Computed values

Na2PtSe2 (space group Cmc2_1) (at T = 300 K) was studied in r²SCAN, where its phonon frequency at which cumulative κ_lat reaches 50% of the total equals 48 cm^-1 and its phonon frequency at which cumulative κ_lat reaches 90% of the total equals 101 cm^-1.

FeSn(PO4)2 (space group P2_1/m) (at T = 300 K) was studied in r²SCAN+U, where its phonon frequency at which cumulative κ_lat reaches 50% of the total equals 53 cm^-1 and its phonon frequency at which cumulative κ_lat reaches 90% of the total equals 123 cm^-1.

Li4Ba3As4 (space group Immm) (at T = 300 K) was studied in r²SCAN, where its phonon frequency at which cumulative κ_lat reaches 50% of the total equals 40 cm^-1 and its phonon frequency at which cumulative κ_lat reaches 90% of the total equals 100 cm^-1.

Within r²SCAN+rVV10, CsGdZnSe3 (space group Cmcm) (at T = 600 K) is found to have a phonon frequency at which cumulative κ_lat reaches 50% of the total of 38 cm^-1 and a phonon frequency at which cumulative κ_lat reaches 90% of the total of 104 cm^-1.

brannerite-type MgV2O6 (at T = 300 K) was studied in r²SCAN, where its phonon frequency at which cumulative κ_lat reaches 50% of the total equals 109 cm^-1 and its phonon frequency at which cumulative κ_lat reaches 90% of the total equals 542 cm^-1.

Co2O3 (space group Pbca) (at T = 300 K) was studied in r²SCAN+U, where its phonon frequency at which cumulative κ_lat reaches 50% of the total equals 128 cm^-1 and its phonon frequency at which cumulative κ_lat reaches 90% of the total equals 236 cm^-1.

Within r²SCAN+U, CaMnFeF6 (space group P4_2nm) (at T = 300 K) is found to have a phonon frequency at which cumulative κ_lat reaches 50% of the total of 68 cm^-1 and a phonon frequency at which cumulative κ_lat reaches 90% of the total of 198 cm^-1.

Within r²SCAN, WAl5 (space group P6_322) (at T = 600 K) is found to have a phonon frequency at which cumulative κ_lat reaches 50% of the total of 87 cm^-1 and a phonon frequency at which cumulative κ_lat reaches 90% of the total of 280 cm^-1.

Within r²SCAN, Y2IrO6 (space group P2_1/c) (at T = 600 K) is found to have a phonon frequency at which cumulative κ_lat reaches 50% of the total of 51 cm^-1 and a phonon frequency at which cumulative κ_lat reaches 90% of the total of 177 cm^-1.

BaGd2ZnO5 (space group Pnma) (at T = 300 K) was studied in r²SCAN, where its phonon frequency at which cumulative κ_lat reaches 50% of the total equals 48 cm^-1 and its phonon frequency at which cumulative κ_lat reaches 90% of the total equals 162 cm^-1.

Ni2V2O7 (space group P2_1/c) (at T = 300 K) was studied in r²SCAN+U, where its phonon frequency at which cumulative κ_lat reaches 50% of the total equals 67 cm^-1 and its phonon frequency at which cumulative κ_lat reaches 90% of the total equals 118 cm^-1.

Within r²SCAN+rVV10, Ba2ZnBiP (space group P2_1/m) (at T = 300 K) is found to have a phonon frequency at which cumulative κ_lat reaches 50% of the total of 30 cm^-1 and a phonon frequency at which cumulative κ_lat reaches 90% of the total of 80 cm^-1.

Within r²SCAN+U, helvine (Be3Mn4Si3O12S) (at T = 600 K) is found to have a phonon frequency at which cumulative κ_lat reaches 50% of the total of 56 cm^-1 and a phonon frequency at which cumulative κ_lat reaches 90% of the total of 130 cm^-1.

Within r²SCAN+U, BaFe2(P2O7)2 (space group C2/c) (at T = 300 K) is found to have a phonon frequency at which cumulative κ_lat reaches 50% of the total of 66 cm^-1 and a phonon frequency at which cumulative κ_lat reaches 90% of the total of 256 cm^-1.

Within r²SCAN, Ca2MgWO6 (space group P21/c) (at 300 K) is found to have a phonon frequency at which cumulative κ_lat reaches 50% of the total of 72 cm^-1 and a phonon frequency at which cumulative κ_lat reaches 90% of the total of 209 cm^-1.

W2SeS3 (space group P-6m2) (at 600 K) was studied in r²SCAN+rVV10, where its phonon frequency at which cumulative κ_lat reaches 50% of the total equals 102 cm^-1 and its phonon frequency at which cumulative κ_lat reaches 90% of the total equals 142 cm^-1.

orthorhombic Li3AlF6 (at T = 300 K) was studied in r²SCAN, where its phonon frequency at which cumulative κ_lat reaches 50% of the total equals 67 cm^-1 and its phonon frequency at which cumulative κ_lat reaches 90% of the total equals 184 cm^-1.

Ba3InSe4Br (space group I4/mcm) (at T = 300 K) was studied in r²SCAN+rVV10, where its phonon frequency at which cumulative κ_lat reaches 50% of the total equals 37 cm^-1 and its phonon frequency at which cumulative κ_lat reaches 90% of the total equals 121 cm^-1.

Within r²SCAN, MoRu3 (space group P-6m2) (at T = 300 K) is found to have a phonon frequency at which cumulative κ_lat reaches 50% of the total of 140 cm^-1 and a phonon frequency at which cumulative κ_lat reaches 90% of the total of 192 cm^-1.

Within r²SCAN, hexagonal InGaO3 (at T = 600 K) is found to have a phonon frequency at which cumulative κ_lat reaches 50% of the total of 68 cm^-1 and a phonon frequency at which cumulative κ_lat reaches 90% of the total of 210 cm^-1.

Within r²SCAN+rVV10, InGeSe (space group R-3m) (at T = 300 K) is found to have a phonon frequency at which cumulative κ_lat reaches 50% of the total of 47 cm^-1 and a phonon frequency at which cumulative κ_lat reaches 90% of the total of 95 cm^-1.

Within r²SCAN+rVV10, NdSBr (space group P2_1/c) (at T = 300 K) is found to have a phonon frequency at which cumulative κ_lat reaches 50% of the total of 41 cm^-1 and a phonon frequency at which cumulative κ_lat reaches 90% of the total of 237 cm^-1.

Cu2Cr3HfSe8 (space group R-3m) (at 600 K) was studied in r²SCAN, where its phonon frequency at which cumulative κ_lat reaches 50% of the total equals 30 cm^-1 and its phonon frequency at which cumulative κ_lat reaches 90% of the total equals 98 cm^-1.

Mg3WN3 (space group Cmcm) (at T = 300 K) was studied in r²SCAN, where its phonon frequency at which cumulative κ_lat reaches 50% of the total equals 72 cm^-1 and its phonon frequency at which cumulative κ_lat reaches 90% of the total equals 230 cm^-1.

La2O2Se (space group P6_3/mmc) (at T = 600 K) was studied in r²SCAN, where its phonon frequency at which cumulative κ_lat reaches 50% of the total equals 70 cm^-1 and its phonon frequency at which cumulative κ_lat reaches 90% of the total equals 124 cm^-1.

hexagonal-diamond Ge (space group P63/mmc) (at 600 K) was studied in r²SCAN, where its phonon frequency at which cumulative κ_lat reaches 50% of the total equals 62 cm^-1 and its phonon frequency at which cumulative κ_lat reaches 90% of the total equals 143 cm^-1.

Ba3Ca2Si2N6 (space group C2/c) (at T = 600 K) was studied in r²SCAN, where its phonon frequency at which cumulative κ_lat reaches 50% of the total equals 48 cm^-1 and its phonon frequency at which cumulative κ_lat reaches 90% of the total equals 256 cm^-1.

Mg3CoCl8 (space group R-3m) (at 300 K) was studied in r²SCAN+U+rVV10, where its phonon frequency at which cumulative κ_lat reaches 50% of the total equals 57 cm^-1 and its phonon frequency at which cumulative κ_lat reaches 90% of the total equals 143 cm^-1.

K2AgP (space group Cmcm) (at T = 300 K) was studied in r²SCAN+rVV10, where its phonon frequency at which cumulative κ_lat reaches 50% of the total equals 46 cm^-1 and its phonon frequency at which cumulative κ_lat reaches 90% of the total equals 111 cm^-1.

Within r²SCAN, MnCrVS4 (space group Cm) (at T = 300 K) is found to have a phonon frequency at which cumulative κ_lat reaches 50% of the total of 63 cm^-1 and a phonon frequency at which cumulative κ_lat reaches 90% of the total of 150 cm^-1.

Within r²SCAN+U, CuNi2TeO6 (space group P1) (at 300 K) is found to have a phonon frequency at which cumulative κ_lat reaches 50% of the total of 67 cm^-1 and a phonon frequency at which cumulative κ_lat reaches 90% of the total of 137 cm^-1.

Within r²SCAN, LaAuOS (space group Cmme) (at T = 300 K) is found to have a phonon frequency at which cumulative κ_lat reaches 50% of the total of 54 cm^-1 and a phonon frequency at which cumulative κ_lat reaches 90% of the total of 299 cm^-1.